With DFT-PBEsol, we obtain for Ti₂SO (Imm2) (+1% [100] uniaxial strain) a computed band gap of 0.00 eV.
Calculations on ordered MoS₁.₂₅Se₀.₇₅ (P3m1) with PBE+D3(BJ) yield an electron band mass of 0.65 m₀.
With GW (G0W0@PBE), we obtain for WCrS2Se2 (P3m1) (-1% biaxial strain in the (0001) plane) a computed band gap of 0.87 eV.
With DFT-PBE, we obtain for PtNi₂GaAl₂ (Cmmm) an electronic density of states at the Fermi level N(EF) of 0.379 states/eV per atom.
With MACE-MPA-0+D3(BJ) (machine-learned potential), we obtain for Ba₂ZrSnO₆ (Fm3̄m) a cell volume per atom of 14.7 A^3/atom.
Calculations on bismuth oxysulphide (I4/mmm) (constrained to the Bi₂O₂Se lattice) with PET-MAD-S 1.6 (machine-learned potential) yield a C11 of 152.0 GPa, a C12 of 54.56 GPa, a C13 of 28.62 GPa, a C33 of 116.3 GPa and a C44 of -18.57 GPa.
Calculations on WRu (P4/mmm) with DFT-r2SCAN yield a cell volume per atom of 14.8 A^3/atom.
Calculations on ordered Al₂Ge₀.₅Si₀.₅S₅ (Pmn2₁) (+1.6% equibiaxial strain in (001)) with PET-OMat-S (machine-learned potential) yield a cell volume per atom of 22.4 A^3/atom.